Computed values

formula, space group, system, functional, remark, result
a-Ga-Zn-O (cation ratio Ga:Zn = 2:1), -, "O atom (bonded to 2 Ga and 1 Zn; 2.93 Å from the defect) at interstitial H (charge -1; as H on metal; nearest metals Ga at 1.5 Å, Ga at 3.3 Å, Zn at 3.3 Å, Ga at 3.3 Å and Ga at 3.4 Å)", HSE06 on r2SCAN geometries, such values missed their lab check; a learned potential made the glass; usually not the lowest form at this charge; includes a lasting rearrangement of the glass, quadrupole coupling C_Q of ¹⁷O 6.36 MHz
titanium disilicide, Fddd, "Sb diffusing by the vacancy mechanism, substitutional on the Si site, paired with V_Si, lattice parameters a < b < c", r2SCAN meta-GGA, -, Bader charge of Sb (at the transition state) -0.58 e; magnetic moment of Sb (at the transition state) 0 μB; relaxation volume (at the transition state) 13.0 Å³; shortest Sb-Ti distance (at the transition state) 2.62 Å; shortest Sb-Si distance (at the transition state) 2.67 Å
wurtzite AlN, P63mc, "Y on Al's site next to Zn on Al's site, charge +1, spin 1, about C1 symmetry, nucleus: N with 2 Al at 1.87 to 1.93 Å, 1 Zn at 1.96 Å and 1 Y at 2.18 Å, with the most spin", DD-PBE0 on HSE06 geometries, -, isotropic ¹⁴N hyperfine coupling a 11.9 MHz; axial ¹⁴N hyperfine coupling b (A∥ = a + 2b) 14.6 MHz; quadrupole coupling eQVzz/h of ¹⁴N 4.23 MHz; net spin on the atom (in its Voronoi cell) 0.641 electrons
stibnite (antimony trisulfide), -, "Be_Sb center, Wyckoff position 4c, coordinated by 6 S at an average distance of 2.84 Å", r2SCAN+rVV10, -, Bader charge of the Be atom (defect charge +1) 1.68 e; Bader charge of the Be atom (defect charge -1) 1.68 e